(010) orthorhombic iron diselenide surface, 14.5 Å film by DFT-PBEsol (remark: doubtful) => CBM depth below vacuum 4.82 eV